Simulation summary

- Li$_{2}$Rh$_{3}$Si$_{5}$ (lithium rhodium silicide) (space group Ibam), (021)-oriented surface: DFT-r2SCAN WF 4.6 eV